{"compound": "Cs2U2O7", "space_group": "C2/m", "system": "neutral O vacancy (4-fold site), 33-atom cell", "method": "PBEsol", "total magnetization of the cell [μB]": 2}
{"compound": "Hf2N2Se", "space_group": "P63/mmc", "system": "substitutional silicon impurity at the nitrogen site (SiN), 1 of 16 replaced", "method": "PBE0-1/3", "total magnetization of the cell [μB]": 1, "maximum local spin moment [μB]": 0.170}
{"compound": "2H-AgAlO2", "system": "substitutional platinum impurity at the aluminum site (PtAl), 1 of 8 replaced", "method": "r2SCAN+rVV10", "remark": "doubtful", "total magnetization of the cell [μB]": 0.188, "maximum local spin moment [μB]": 0.087}
{"compound": "Cd3B2O6", "space_group": "P-1", "system": "neutral B vacancy (site 1 of 2), 44-atom cell", "method": "PBEsol+D3", "total magnetization of the cell [μB]": 1, "maximum local spin moment [μB]": 0.438}
{"compound": "ordered Cd0.875Hg0.125S0.25Se0.75", "space_group": "P3m1", "system": "neutral cadmium monovacancy (VCd) (site 2 of 3), cell size N_atoms = 32", "method": "PBEsol", "remark": "doubtful: the moment doesn't fit the electron count, so bands are partly filled on this k-mesh", "total magnetization of the cell [μB]": 0.520, "maximum local spin moment [μB]": 0.076}
{"compound": "scheelite-type YVO4", "space_group": "I41/a", "system": "H substituting for O, 12.5% H", "method": "BEEF-vdW", "total magnetization of the cell [μB]": 1, "maximum local spin moment [μB]": 0.894}
{"compound": "V3O7", "space_group": "Pmmn", "system": "neutral V vacancy (8-fold site), 40-atom cell", "method": "MS1", "total magnetization of the cell [μB]": 0.999, "maximum local spin moment [μB]": 0.727}
{"compound": "MoVTe4", "space_group": "P-3m1", "system": "neutral Te vacancy (site 4 of 4), 36-atom cell", "method": "rVV10", "remark": "doubtful: the moment doesn't fit the electron count, so bands are partly filled on this k-mesh", "total magnetization of the cell [μB]": 7.868, "maximum local spin moment [μB]": 1.022}
{"compound": "In5P2Sb3", "space_group": "Cm", "system": "neutral Sb-on-In antisite (site 3 of 5), 40-atom cell", "method": "LDA", "remark": "doubtful", "total magnetization of the cell [μB]": 0.129, "maximum local spin moment [μB]": 0.033}
{"compound": "beta-HgB4O7", "system": "neutral boron monovacancy (VB) (site 2 of 2), cell size N_atoms = 48", "method": "r2SCAN", "total magnetization of the cell [μB]": 3, "maximum local spin moment [μB]": 0.575}
{"compound": "post-perovskite MgGeO3", "space_group": "Cmcm", "system": "substitutional indium impurity at the germanium site (InGe), 16.7% In doping", "method": "HSE12s", "total magnetization of the cell [μB]": 1, "maximum local spin moment [μB]": 0.242}
{"compound": "Cu2ZnSnO4", "space_group": "C2/m", "system": "neutral zinc antisite on the tin site (ZnSn), cell size N_atoms = 32", "method": "DD-RSH-CAM", "total magnetization of the cell [μB]": 2, "maximum local spin moment [μB]": 0.716}